Calculated properties

TiNbC2 [P63mc] by DFT (LDA) => density of states within about 0.2 eV of the Fermi energy 0.477 states/eV per atom
La2 Mo1 N4 V1 [P-6m2, #187] by PET-MAD-S 1.6 (machine-learned potential) => elastic constant C44 96.43 GPa, Poisson's ratio (Voigt–Reuss–Hill average) 0.266, longitudinal sound velocity v_l (polycrystalline) 6.487 km/s, shear sound speed (polycrystalline) 3.663 km/s, Debye temperature (elastic) 523.2 K
Nb1 O3 Rb1 [P4mm, #99], on the lattice of KNbO3 by DFT-PBE (remark: without LO-TO splitting) => highest optical phonon frequency at Γ 635 cm^-1
fcc Au by DFT-PBEsol => ρ_calc 19.30 g/cm3, mean NN distance 2.883 Å, unit cell dimension a 4.077 Å, mean Au-site bond distance (CN = 12) 2.883 Å [measured: density = 19.3 g/cm³ (pure), a = 4.07 Å (fcc, 298 K)]
cubic perovskite BaMoO3 [Pm-3m] by PW91 => calculated E_g 0.00 eV
MgHgF4 [Cmmm] by AM05 => electron band mass 0.50 mₑ
O1 Y1 [F-43m, #216], +2% biaxial strain in the (110) plane, other dimensions held by DFT-PBEsol => mean NN distance 2.282 Å, minimum first-shell distance around O 2.282 Å, longest O bond length in the first coordination shell 2.292 Å
Ga2 In1 N3 [C222_1, #20] by DFT-PBEsol => mean atomic volume 12.6 Å³ per atom